We ran HSE06 on PmScNpO6 (P-31c) (remark: 4f levels left out) and found that its calculated band gap is 3.89 eV.
When orthorhombic CrNiAs2 (#58) is calculated with r2SCAN, the mean Bader charge (Cr) is 0.98 e, the mean Bader charge (Ni) is 0.12 e and the mean Bader charge (As) is -0.55 e.
When β-ZrF4 is calculated with r2SCAN, the bulk over shear modulus is 1.73, the longitudinal sound speed is 7.42 km/s, the transverse sound speed is 4.24 km/s, the mean sound speed is 4.71 km/s, the Debye temperature is 608 K and the minimum lattice thermal conductivity is 1.7 W/(m K).
When monoclinic HfAu5 (#12) is calculated with r2SCAN, the mean interband ε2 from 800 to 2500 nm is 27.
When monoclinic Y3Cu3Zn (#12) is calculated with r2SCAN, the plasma frequency is 2.78 eV, the rms Fermi velocity is 2.64 ×10⁵ m/s, the resistivity times mean free path is 18.5 ×10⁻¹⁶ Ω m², the lowest plasma frequency is 2.06 eV, the highest plasma frequency is 3.70 eV and the resistivity times mean free path along best axis is 11.2 ×10⁻¹⁶ Ω m².
We ran r2SCAN on tetragonal CaScAu2 (#123) and found that its interband ε2 (0.5 eV) is 51, its interband ε2 (0.75 eV) is 48, its interband ε2 (1 eV) is 14, its interband ε2 (1.25 eV) is 7.4, its interband ε2 (1.5 eV) is 6.8 and its interband ε2 (2 eV) is 7.7.
When tetragonal CoRhPd (#107) is calculated with r2SCAN, the magnetic moment is 1.15 μB/atom.
When monoclinic Rb2NaBAs2 (#12) is calculated with HSE06, the calculated least direct gap is 2.23 eV and the calculated band gap with spin-orbit coupling is 2.11 eV.
We ran r2SCAN shifted to the HSE06 gap+SOC on tetragonal ordered Ba0.2Sr0.8Te (#139) and found that its calculated onset above band gap is 0.64 eV, its onset of direct absorption at 10 per μm is 3.21 eV, its direct absorption at 589 nm is 0.026 per μm and its efficiency of an ideal solar cell 0.5 μm thick by direct absorption is 8.9 %.
We ran r2SCAN on orthorhombic NiGeAs (#31) and found that its unscreened plasma energy of free electrons is 3.91 eV, its least unscreened plasma energy over polarisations is 2.43 eV, its lowest plasmon is 19.34 eV, its sunlight absorbed by an opaque piece is 44 %, its daylight through a 10 nm film is 14 % and its width of hyperbolic range is 0.38 eV.
We ran r2SCAN on orthorhombic ScRu3Ga2 (#65) and found that its volume is 14.4 Å³/atom.
We ran r2SCAN+rVV10 on SrMg2As2 (P-3m1) and found that its shear modulus is 40.7 GPa, its Young's modulus is 97.3 GPa, its Poisson ratio is 0.20, its density is 3.83 g/cm³, its hydrostatic bulk modulus is 53.4 GPa and its universal anisotropy index is 0.09.
When rhombohedral HfV2Fe9 (#166) is calculated with r2SCAN, the quadrupole coupling size (V) is 1.47 MHz and the highest NQR line (V) is 0.314 MHz.
We ran r2SCAN on MgHfGa (P63/mmc) and found that its mean interband ε2 from 800 to 2500 nm is 26.
When C15H12AgF3N4O3S (P-1) is calculated with r2SCAN+rVV10, the mean Bader basin volume (F) is 15.0 Å³.
We ran r2SCAN on hexagonal Mg5Au3Zn (#193) and found that its absorption of a small sphere in water (400 to 700 nm) is 11 μm²/μm³ and its absorption of a small sphere in water (700 to 1350 nm) is 1.7 μm²/μm³.